We ran r²SCAN on wurtzite-structure AlN containing 4.17 at.% beryllium and 4.17 at.% hafnium relative to total cations (σ = 0, Al44Be2Hf2N48 SQS (one configuration), homogeneous P reversal, wurtzite → h-BN-like → inverted wurtzite) (remark: not checked against measurements) and found that its polarization switching barrier is 211.2 meV per formula unit, its energy of the switched state relative to the initial state, with the dopant sites unchanged is -0.3 meV per formula unit and its half of the polarisation reversal 2P_s along the c-axis is 132.3 μC/cm2. When ZrO2 (Pca2₁) doped with Ti at 6.25% of the cation sublattice ((111) film with εxx = εyy = -3% in the film plane, one Zr30Ti2O64 SQS supercell, homogeneous reversal via space group Pbcm, O atoms traversing the cation planes) is calculated with LDA (remark: not checked against measurements), the polarization switching barrier is 85.1 meV per formula unit, the energy of the switched state relative to the initial state, with the dopant sites unchanged is -4.9 meV per formula unit and the half of the polarisation reversal 2P_s along the c-axis is 63.5 μC/cm2. We ran LDA on wurtzite AlN with La on 8.33% of the cation sites ((0001) film at +1% biaxial strain, one quasi-random Al44La4N48 cell, uniform polarization reversal through the layered hexagonal structure) (remark: not checked against measurements) and found that its polarization switching barrier is 354.3 meV per formula unit, its energy of the switched state relative to the initial state, with the dopant sites unchanged is 1.0 meV per formula unit and its half of the polarisation reversal 2P_s along the c-axis is 123.1 μC/cm2. We ran r²SCAN on orthorhombic Pca2_1 ZrO2 with Gd and Si on 6.25% and 3.12% of the cation sites and compensating V_O on 1.56% of the O sites (cell relaxed to zero stress, single Zr29Gd2SiO63 SQS, all units switched together via the tetragonal structure) (remark: not checked against measurements) and found that its polarization switching barrier is 37.4 meV per formula unit, its energy of the switched state relative to the initial state, with the dopant sites unchanged is 35.8 meV per formula unit and its half of the polarisation reversal 2P_s along the c-axis is 40.1 μC/cm2. When Mg-doped polar orthorhombic HfO2 (Pca2₁) with Mg on 3.12% of cation sites and charge-compensating vacancies on 1.56% of O sites (biaxially strained (-1%) (001) film, single Hf31MgO63 SQS, coherent polarization reversal through the tetragonal structure) is calculated with r²SCAN (remark: not checked against measurements), the polarization switching barrier is 73.4 meV per formula unit, the energy of the switched state relative to the initial state, with the dopant sites unchanged is 10.3 meV per formula unit and the half of the polarisation reversal 2P_s along the c-axis is 51.6 μC/cm2. We ran HSE06 on r²SCAN+rVV10 geometries on Ba-doped polar orthorhombic ZrO2 (Pca2₁) with Ba on 3.12% of cation sites and charge-compensating vacancies on 1.56% of O sites ((001) film, -3% biaxial strain, Zr31BaO63 SQS cell, homogeneous polarization switching with polar and spacer layers interchanged) (remark: not checked against measurements) and found that its polarization switching barrier is 63.8 meV per formula unit. We ran r²SCAN on Al-doped polar orthorhombic HfO2 (Pca2₁) with Al on 6.25% of cation sites and charge-compensating vacancies on 1.56% of O sites (biaxially strained (-1%) (001) film, single Hf30Al2O63 SQS, coherent polarization reversal through the tetragonal structure) (remark: not checked against measurements; the tetragonal structure is distorted) and found that its polarization switching barrier is 63.9 meV per formula unit, its energy of the switched state relative to the initial state, with the dopant sites unchanged is 38.8 meV per formula unit and its half of the polarisation reversal 2P_s along the c-axis is 46.9 μC/cm2. When wurtzite-structure GaN with 8.33% of its cation sites occupied by Lu ((0001) film, -3% biaxial strain, Ga44Lu4N48 SQS cell, homogeneous polarization switching via the h-BN-like structure) is calculated with LDA (remark: not checked against measurements), the polarization switching barrier is 639.3 meV per formula unit, the energy of the switched state relative to the initial state, with the dopant sites unchanged is 0.0 meV per formula unit and the half of the polarisation reversal 2P_s along the c-axis is 144.8 μC/cm2.